Computed values

Calculations on SrReF6 (R-3) with DFT-PBEsol yield a volume of 20 Å³ per atom.
With SOGGA, we obtain for RbBr (R3m) an electron effective mass of 0.38 electron masses.
Calculations on Pb5CdSeTe5 (P3m1) with TPSSh yield a calculated smallest direct gap of 1.256 eV.
Calculations on BaRhIrSn2 (P4/nmm) with MS-B86bl yield a reflectance at 589 nm of 56.17 %, a refractive index at 589 nm of 2.367, an extinction coefficient at 589 nm of 3.204, a refractive index at 193 nm of 1.863 and an extinction coefficient at 193 nm of 1.707.
Calculations on LaCuGa3 (I4mm) (+2% uniaxial strain along [110]) with DFT (r2SCAN) yield a density of states within about 0.2 eV of the Fermi level of 0.325 states/eV per atom, an energy relative to the unstrained cell of 2.625 meV/atom and a uniaxial stress, positive in tension of 2.229 GPa.
Calculations on MnAl (Pm-3m) with DFT (r2SCAN) yield a density of 4.912 g/cm³, a mean distance to the nearest neighbour of 2.620 Å, a lattice constant a of 3.026 Å and a mean distance from the Al site to its 8 nearest neighbours of 2.620 Å. When MnAl (Pm-3m) is measured, a = 2.98 Å (CsCl type). When MnAl (τ (L1_0), P4/mmm) is measured, the density is 5.2 g/cm³.
With r2SCAN+D3(BJ), we obtain for TaPtS2Se2 (P2/m) (at 2 GPa) a density of states within about 0.2 eV of the Fermi level of 0.524 states/eV per atom.
With GW (G0W0@r2SCAN), we obtain for Sn3ZrS4Se4 (P2/m) a calculated band gap of 1.0 eV.